Calculated properties

When a Ga atom (bonded to 4 O; to 5 O without the defect; 2.89 Å from the defect) at an O vacancy holding two H (charge 0; as two H on metals; the missing O was bonded to 3 Ga; nearest metals Ga at 1.7 Å, Ga at 2.1 Å, Ga at 2.9 Å, Ga at 3.2 Å and Ga at 3.5 Å) in non-crystalline Ga₂O₃ is calculated with LAK on r²SCAN geometries (remark: such values missed their lab check; a learned potential made the glass; the sign means little, as η is near 1), the ⁷¹Ga quadrupolar coupling constant C_Q is 28.4 MHz. We ran LAK on r²SCAN geometries on a Ga atom (bonded to 4 O; 3.69 Å from the defect) at interstitial H (charge +1; as a hydroxyl; nearest metals Ga at 2.4 Å, Ga at 2.5 Å, Ga at 2.9 Å, Ga at 3.1 Å and Zn at 3.3 Å) in amorphous Ga-Zn oxide (Ga:Zn = 5:1) (remark: such values missed their lab check; a learned potential made the glass) and found that its ⁷¹Ga quadrupolar coupling constant C_Q is -19.1 MHz. When a Ga atom (neighbours O at 1.93, 1.96, 2.04 and 2.08 Å; H at 1.57 Å; nearest metal Ga at 2.98 Å; 1.57 Å from the defect) at an O vacancy holding two H (charge +2; as one H on metal and a hydroxyl; the missing O was bonded to 3 Ga; nearest metals Ga at 1.8 Å, Ga at 2.3 Å, Ga at 2.7 Å, Ga at 3.0 Å and Ga at 3.0 Å) in amorphous In-Ga oxide (In:Ga = 1:2) is calculated with HSE06 on r²SCAN geometries (remark: such values missed their lab check; a learned potential made the glass), the ⁷¹Ga quadrupolar coupling constant C_Q is -28.6 MHz and the asymmetry parameter η of the electric field gradient tensor is 0.44.